First-principles data

1. (11-20) WC-type NbN surface, 5.9 Å thick layer: GGA-PBE mean NN distance 2.115 Å, separation of the film's two opposite outermost atomic planes 4.226 Å, closest atom–atom distance 2.055 Å
2. rhombohedral Co8GeSi7 [R3], nickel on the cobalt site (site 4 of 4), 1/16 substitution: LDA (remark: doubtful: it includes the strain energy of another functional's geometry) substitution energy E_sub 0.23 eV
3. triclinic Li6Sb2Se5S [P1]: GGA-PBE hole effective mass (harmonic mean over directions) 1.123 m0, mixing energy relative to Li3SbS3 and Li3SbSe3 in the R-3 structure 2.032 meV atom⁻¹
4. CaFe2PAs [I4mm], (100) surface, 3.8 Å film: GGA-PBE (remark: doubtful: it includes the strain energy of another functional's geometry) surface energy 1.62 J m⁻²
5. GaInS2, two-dimensional (2D) nanosheet: SCAN (remark: doubtful: it includes the strain energy of another functional's geometry) E_mix (reference: InS and GaS sheets of the same type) 9.125 meV atom⁻¹
6. 2H-SnS2 [P-3m1]: r2SCAN+rVV10 atomic volume 23.1 Å^3/atom
7. hexagonal ReB2 [P63/mmc], Fe substituting for Re, 1 in 8: GGA-PBE a-axis lattice constant 2.898 Å, unit cell dimension c 7.431 Å, avg. dopant–NN distance (8 neighbors) 2.215 Å, volumetric strain based on volume per atom -1.729 %
8. Sc2CuAg [Fm-3m]: PET-OMat-S (machine-learned potential) modulus of rigidity (Hill average) 27.27 GPa, VRH Young's modulus 73.55 GPa, maximum phonon frequency at Γ (simulation cell) 211.6 cm-1, ν_H 0.349, speed of sound (longitudinal, polycrystalline) 4.512 km/s, v_t (polycrystal) 2.175 km/s
9. (10-10) AlN surface, 8.1 Å thick layer: PBE0@PBE calculated smallest valence-to-conduction band gap at the same k-point 4.629 eV; vs measured: bulk AlN (P63mc): band gap = 6.02 eV
10. monoclinic InAl7P3As2Sb3 [Pm]: vdW-DF-C09 effective mass of electrons 0.29 m0
11. (001) Au surface, 12.2 Å thick layer: RPBE (remark: doubtful: it includes the strain energy of another functional's geometry) surface energy 0.54 J m⁻²; vs measured: Au (Fm-3m): mean surface energy = 1.4 J/m² (solid-vapor)
12. CdZn2SSe2 [Cm], (010) surface, 4.1 Å film: GGA-PBE mean NN distance 2.360 Å, separation of the film's two opposite outermost atomic planes 2.579 Å, closest atom–atom distance 2.266 Å
13. trigonal PtSnSe4 [P-3m1], bismuth on the tin site, 1/4 substitution: MACE-MPA-0 (machine-learned potential) (remark: doubtful: it includes the strain energy of another functional's geometry) substitution energy E_sub 0.63 eV
14. Cs4SnPb3I12 [I4/m]: GGA-PBE effective mass of electrons 0.19 m0
15. (11-20) rhombohedral Pb2CGe surface [R3m], 8.2 Å thick layer: GGA-PBE (remark: doubtful: the cells may differ in a second way, such as a distortion that only some of them made, so their differences needn't come from the stated change) mean NN distance 2.301 Å, separation of the film's two opposite outermost atomic planes 6.115 Å, closest atom–atom distance 1.924 Å
16. hexagonal TiS [P-6m2]: PET-OMAD-S (machine-learned potential) formation energy -1.66 eV atom⁻¹; vs measured: TiS (P63/mmc): formation enthalpy = -65 kcal/mol (298 K)